crystal; symmetry; theory; remark; result
Ra2N2(CN2); C2/m; r²SCAN; -; ΔE_f -0.69 eV per atom
Pb2InCl5; Amm2; HSEsol; -; ΔE_f -1.07 eV per atom
NaTlTe2; I-42d; r²SCAN; -; theoretical direct band gap 0.94 eV
Ca6Co9Ni4Pb; I4/mcm; r²SCAN; the magnetic order is undecided; net spin moment 0.86 μB/atom